Calculated properties

| Compound | Space group | System | Theory | Result |
|---|---|---|---|---|
| BaMgAl3 | I-4m2 | -1% uniaxial strain along [100] | r²SCAN | volume 25.1 Å³ per atom |
| Mg-Sm-Y compound MgSm2Y | P4mm, no. 99 | - | HSE06 | bulk modulus 20 GPa |
| lanthanum nickel zinc silicide (LaNiZnSi) | R3m, no. 160 | on the lattice of LaNiZnAl | HSE12+SOC | density of states within about 0.2 eV of the Fermi level 0.515 states/eV per atom; mean Fermi velocity 4.963 10⁵ m/s |
| Ca3Zn2Ga | P4/mmm | - | HSE06 | volume 25.3 Å³ per atom |
| 2H-Ag | - | +2% biaxial strain in the (11-20) plane, other dimensions held | HSE06 | lowest optical phonon at the zone centre (negative if imaginary) 60.57 cm⁻¹ |
| silver yttrium indium iodide (Ag2YInI6) | R3, no. 146 | - | PBEsol | elastic constant C33 34.66 GPa; elastic constant C44 7.00 GPa; highest zone-centre vibration of the computed cell 152.3 cm⁻¹; Poisson's ratio (Hill average) 0.390; longitudinal speed of sound in a polycrystal 2.451 km/s; transverse speed of sound in a polycrystal 1.040 km/s |
| InAl3N4 | Amm2 | +3% biaxial strain in the (001) plane, other dimensions held | PET-OMAD-S (machine-learned potential) | energy relative to the unstrained cell 24.03 meV/atom; mean in-plane stress, positive in tension 10.36 GPa |
| barium gallium oxide (BaGa2O4) | P6322, no. 182 | - | HSE06 | density 5.049 g/cm³; mean distance to the nearest neighbour 1.979 Å; lattice constant a 5.328 Å; lattice constant c 9.119 Å; mean distance from the Ga site to its 4 nearest neighbours 1.831 Å |
| La-Y-Al compound La3YAl8 | P3m1, no. 156 | - | r²SCAN | resistivity from phonons at 300 K (in the basal plane) 65.13 μΩ cm; resistivity from phonons at 300 K (along c) 56.06 μΩ cm; electron-phonon coupling constant λ 0.660; electrons' mean free path at 300 K 3.411 nm |
| LaYPt2 | Amm2 | -0.8% biaxial strain in the (001) plane | MACE-MPA-0 (machine-learned potential) | lowest optical phonon at the zone centre (negative if imaginary) 63.60 cm⁻¹ |
| Ba-Ca compound BaCa | Fd-3m, no. 227 | on the lattice of BaSr | r2SCAN+SOC | density of states within about 0.2 eV of the Fermi level 1.336 states/eV per atom |
| Mg2ScZn | P4mm | - | SCAN+rVV10 | density of states within about 0.2 eV of the Fermi level 0.747 states/eV per atom |